When NaLi2Mg2F7 (I4/mmm) is calculated with r²SCAN, the heat of formation is -3.44 eV/atom.
When Ag2Se (Cmcm) is calculated with r²SCAN, the heat of formation is -0.11 eV/atom. Measurements on Ag2Se (P212121) find a formation enthalpy of -9 kcal/mol (298 K).
When Li4CuZnO4 (Pmm2) is calculated with r²SCAN, the heat of formation is -1.65 eV/atom.
We ran r2SCAN+rVV10 on AlPS4 (aluminum thiophosphate) (P42/nmc) and found that its heat of formation is -0.66 eV/atom.
We ran r²SCAN on Ca2La2Sn3 (I213) and found that its heat of formation is -0.75 eV/atom.
We ran r²SCAN on CsMgPO4 (cesium magnesium phosphate) (P21/c) and found that its heat of formation is -2.73 eV/atom.
When KVMoO6 (Pnma) is calculated with r²SCAN, the heat of formation is -2.33 eV/atom.
When RaSr2Cl6 (Immm) is calculated with r2SCAN+rVV10, the heat of formation is -2.92 eV/atom.